Simulation summary

Compound; Symmetry; Case; Functional; Remark; Total energy with respect to the Cm configuration with 50% unlike-atom pairs [meV atom⁻¹]
Sn3Si5Ge8; Cm; Cm order with 46% unlike pairs; PET-OMat-S (machine-learned potential); -; 15.79
ordered WS0.75Se1.25; Cm, no. 8; ordered Cm structure with 45% unlike-atom pairs; GFN1-xTB (tight binding); -; 1.251
InAl2Sb3; Cm; Cm order with 44% unlike pairs; DFT-PBE; -; 4.609
S1 Se1 Sn1; Cm, no. 8; -; DFT (LDA); doubtful: it includes the strain energy of another functional's geometry; 4.149